Calculated properties

non-crystalline In–Ga–Zn oxide with [In]:[Ga]:[Zn] = 1:4:1, O atom (neighbours Ga at 1.92 Å (which has 5 O), Ga at 1.95 Å (3 O), Zn at 2.04 Å (4 O), Ga at 2.14 Å (6 O); 2.47 Å from the defect) at an O vacancy holding two H (charge 0; as two H on metals; the missing O was bonded to 1 In, 1 Ga and 1 Zn; nearest metals Ga at 1.7 Å, Zn at 2.1 Å, In at 2.3 Å, Ga at 3.3 Å and Ga at 3.7 Å); r2SCAN ΔSCF (remark: not checked against measurements; a learned potential made the glass); O 1s chemical shift in binding energy, referenced to the average of all O sites in the defect-free film: 0.51 eV
HfO2 (Pca21), In on Hf's site, charge +1, spin 1, about C1 symmetry, nucleus: Hf with 7 O at 2.03 to 2.18 Å, 3.16 Å from the atom with the most spin; r2SCAN on HSE06 geometries (remark: a lower, rearranged state exists; the electron may be partly the host's own; the isotropic part lacks core polarization); isotropic hyperfine coupling constant of ¹⁷⁷Hf: -13.0 MHz; dipolar ¹⁷⁷Hf hyperfine coupling constant T (A∥ = a_iso + 2T): 0.35 MHz
amorphous In-Ga-Zn oxide (In:Ga:Zn = 2:1:3), O atom (bonded to 1 In, 1 Ga and 2 Zn; 2.72 Å from the defect) at an O vacancy (charge 0; the missing O was bonded to 2 In, 1 Ga and 1 Zn; nearest metals In at 2.3 Å, In at 2.4 Å, Zn at 2.5 Å, Ga at 3.0 Å and Zn at 3.2 Å); r2SCAN meta-GGA (remark: not checked against measurements; a learned potential made the glass; with the core hole its sign may differ); initial-state O 1s core-level binding energy shift relative to the O average in the defect-free film: 0.40 eV; initial-state oxygen 1s core-electron binding energy minus that of the same atom without the defect: 0.28 eV
RuCl2(CO)3(a) → RuCl2(CO)2(a) + CO(a) on Al-terminated RuAl(100) with 1.9 adsorbed CH3CH(CH2)CH3 per nm², A = 1.07 nm²; rev-vdW-DF2 (remark: this method missed its lab check on clean surfaces' barriers; it may split as it lands); activation energy from the adsorbed reactant: 0.79 eV
the reaction IrF* → Ir* + F* on Ir(100); harmonic transition-state theory on r2SCAN+rVV10//rev-vdW-DF2 (remark: the same calculation in rev-vdW-DF2 missed its lab check on barriers); log₁₀ of the forward rate constant k_f (s⁻¹) at 200 °C: -2.6; log₁₀ of the forward rate constant k_f (s⁻¹) at 300 °C: 0.1; log₁₀ of the forward rate constant k_f (s⁻¹) at 400 °C: 2.0; log10(k_rev/s⁻¹) at 300 °C, per site at unit coverages: 9.0
transition state of the gas-phase ligand exchange Pt(acac)2 + Al(CH3)2Cl → Pt(acac)Cl + Al(acac)(CH3)2, singlet path, step 2 of 2; acac: acetylacetonate; ωB97X-D3(BJ); absolute value of the imaginary frequency: 42 cm⁻¹; Hirshfeld fragment charge (first reactant): 0.19 e
amorphous GaZnO_x (Ga/Zn = 2/1), Ga atom (bonded to 4 O; 3.34 Å from the defect) at an O vacancy holding two H (charge 0; as two H on metals; the missing O was bonded to 2 Ga and 2 Zn; nearest metals Zn at 1.7 Å, Ga at 2.0 Å, Ga at 2.2 Å, Zn at 2.4 Å and Zn at 3.5 Å); LAK on r2SCAN geometries (remark: such values missed their lab check; a learned potential made the glass); ⁷¹Ga QCC (C_Q): 25.1 MHz
α-cristobalite SiO2(101) with 4.9 single silanols per nm², gain peak (mostly the umbrella of CH3 bonded to C) in the infrared difference spectrum (after less before, reacting groups only, field normal to the surface, 20 cm-1 line width) of the step O-SiMe3* + SiH2(NEt2)2 → O-SiH2(NEt2)* + SiMe3(NEt2) (earlier: SiMe3(NMe2) binds at O-H and loses NMe2 as HNMe2), 1.6 nm² cell; r2SCAN+rVV10 (remark: not checked against measurements; the product may have lower forms); gain in integrated IR intensity per cell, taken as that of one line of matching height: 21 km/mol
Ru(C6H6)(chd) adsorbed on Ru(0001) precovered with 7.5 CO per nm², 1.59 nm² cell, chd: 1,3-cyclohexadiene; RPBE//rev-vdW-DF2 (remark: the same calculation in rev-vdW-DF2 missed its lab check on clean surfaces); adsorbate binding energy (negative = attractive): 1.35 eV; weakening of adsorption relative to the clean surface (positive if weaker): 1.15 eV
NH3* decomposition to NH2* and H* on the (211) face of rhodium carrying 1.7 acetylacetonate groups per square nanometer, 1.78 nm² cell, acac: acetylacetonate; rev-vdW-DF2 (remark: this method missed its lab check on clean surfaces' barriers; any barrier to entering the layer is left out); E_TS − E(gas-phase reactant): -0.25 eV
alpha-Al2O3 (R-3c), Ca on Al's site next to interstitial H, charge +1, spin 1/2, about C1 symmetry, nucleus: Al with 6 O at 1.85 to 1.98 Å, 1.87 Å from the atom with the most spin; PBEsol on HSE06 geometries; quadrupole coupling constant C_Q(²⁷Al): -1.64 MHz; spin density integrated over the atom's Voronoi cell: -0.004 electrons
Cl occupying the oxygen site in a-Ga2O3, at the position of a host O atom formerly bound to Ga (1.90 Å), Ga (1.90 Å) and Ga (1.98 Å); HISS (remark: a learned potential made the glass; not checked against measurements; one site in one model; one of its charges may have a lower form); (−/+) charge transition level below the CBM: 0.05 eV
C on O's site near the interface of amorphous Al2O3 on amorphous InGa3Zn2O8, 1.0 Å into the amorphous InGa3Zn2O8 from interface 1; r2SCAN meta-GGA (remark: one site in one model; one charge is only metastable; the glass itself may hold the carrier; a nearby site is lower; a lower state of another sort isn't counted; includes a wider rearrangement of the stack; an unsure charge correction; the same calculation in HSE06 missed its lab check); Fermi level above the amorphous InGa3Zn2O8 VBM at which charge states +6 and +4 have equal formation energy: 2.40 eV
GaN (P63mc), Sn on Ga's site at the threading edge (a-type) dislocation, Burgers vector 1/3⟨11-20⟩, line along [0001], glide plane (1-100), core structure: 8 ring, one defect per 10.4 Å of line; r2SCAN meta-GGA; Sn nearest-neighbour distance at the dislocation core (q = +1): 2.13 Å; Löwdin Q(Sn), core site, charge state +1: 1.44 e; distance of the lowest-energy site from the dislocation core centre, charge state +1: 2.2 Å; excess Voronoi volume of its most stable site in the clean dislocation core, for charge state +1: 10.7 %
B-Ta2O5, substitutional Pd on the Ta site; DD-RSH-CAM (remark: a charge may not be stable); zero-phonon line (ZPL) for electron capture at q = -1: 2.85 eV; Franck-Condon shift d_FC for capture of an electron by a center of charge -1: 1.30 eV; average phonon energy for electron capture in charge state -1: 89 meV; S (Huang–Rhys, lower bound) for e⁻ capture at q = -1: 14.6; classical nonradiative multiphonon (NMP) barrier for electron capture in charge state -1: 0.46 eV; peak emission energy E_em for electron capture at charge -1 (if radiative): 1.55 eV
β-Si3N4(0001) with 6.0 NH2 and 6.0 NH per nm², band of the wag of NH2 bonded to Hf (mixed with the torsion of NH2 bonded to Hf; 3 modes per cell) at the reacting site after the step N-HfCl(NH2)2* + NH3 → N-Hf(NH2)3* + HCl (earlier: HfCl4 binds at N-H and loses Cl as HCl, then NH3 replaces the grafted group's Cl with NH2, releasing HCl (twice)), 1.5 nm² cell; r2SCAN+rVV10 (remark: such values missed their lab check in r2SCAN+rVV10; the product may have lower forms; less sure, as it couples to atoms that were held); harmonic freq. (intensity-weighted avg.): 447 cm⁻¹; harmonic wavenumber with deuterium substituted for hydrogen: 336 cm⁻¹
cubic InP (F-43m), interstitial Ga, at the global minimum of its migration energy profile; r2SCAN meta-GGA (remark: this method missed its lab check); relaxation volume for q = +3, E_F at the VBM: 26.0 Å^3; relaxation volume in charge state +3 with the Fermi level at the conduction band minimum: 67.1 Å^3
the gas-phase protolysis IrF6 + CH3SH → Ir(CH3S)F5 + HF; PBE0-D3(BJ)//ωB97X-D3(BJ) (remark: the same calculation in ωB97M-V missed its lab check on activation energies; one step's saddle wasn't found in DFT; strong spin-orbit coupling is left out); H(TS) − H(separated reactants) at 298 K, quartet path, step 2 of 2: 22.7 kJ/mol
Fe_6 on clean Si(100)-p(2×2) with buckled dimers, no reaction with the surface; r2SCAN+rVV10 (remark: this method missed its lab check; an atom lies within the surface; the lowest form lies wholly beneath the top layer; a larger cell may hold a lower, longer shape; the program warned about an electronic state; its magnetic state differs between methods; the flat form isn't level); heaped or upright minus flat-lying energy difference: 0.09 eV
pre-reaction adduct of AlH(CH3)2 and HN(CH3)2 on the gas-phase protolysis path yielding AlH(N(CH3)2)(CH3) + CH4, singlet state; r2SCAN-D4//ωB97X-D3(BJ) (remark: not checked against measurements); enthalpy relative to the separated reactants at 298 K: -124.1 kJ/mol
4H-SiC(0001) with one OH on each top Si atom, reaction O-H* + SiH3(NiPr2) → O-SiH3* + HNiPr2 (first ligand exchange), surface supercell of 0.98 nm²; transition-state theory on ωB97M-V//r2SCAN+rVV10 (remark: r2SCAN+rVV10 missed its lab check on barriers; a higher saddle may lie on the way; a lower path may exist; on the hexagonally stacked one of this polytype's two terraces); log10 of the rate constant in s⁻¹ from the adsorbed state at 100 °C: 4.1; log10 of the rate constant in s⁻¹ from the adsorbed state at 200 °C: 5.9; log10 of the rate constant in s⁻¹ from the adsorbed state at 300 °C: 7.0; log10 of the rate constant in s⁻¹ from the adsorbed state at 400 °C: 7.8
non-crystalline ZrSiO4, reaction Si-O + H2 → Si-H + H-O of one molecule with one Si-O bond, at one 1.61 Å bond chosen for a low-energy saddle point, where the Si under attack has 4 O neighbours and the leaving O has 1 Si and 1 Zr, its other bond lying at 126° to this one; PBE0-D3(BJ) on r2SCAN+rVV10 geometries (remark: barely checked against measurements; a learned potential made the glass; other bonds change too; probably about 0.2 eV too low, to judge by coupled cluster on molecules; the search is unsure in glasses with a metal; the attacked bond doesn't fully break); ΔE‡ (relative to the separated gas molecule and glass): 1.28 eV; activation energy relative to the molecule's lowest-energy state next to the bond: 1.35 eV
amorphous GaZnO_x (Ga/Zn = 1/1), Zn atom (bonded to 4 O at 1.91 to 2.31 Å), defect-free, melt-quenched sample 3; r2SCAN meta-GGA (remark: such values missed their lab check; a learned potential made the glass); zinc-67 quadrupolar coupling C_Q: 36.5 MHz; asymmetry parameter of the nuclear quadrupole interaction: 0.54
non-crystalline In–Ga–Zn oxide with [In]:[Ga]:[Zn] = 5:1:3, O atom (bonded to 4 In; 3.85 Å from the defect) at interstitial H (charge +1; as a hydroxyl; nearest metals In at 2.5 Å, In at 2.6 Å, Zn at 2.6 Å, In at 2.7 Å and Zn at 2.7 Å); HSE06 on r2SCAN geometries (remark: such values missed their lab check; a learned potential made the glass); ¹⁷O quadrupolar coupling constant C_Q: 1.99 MHz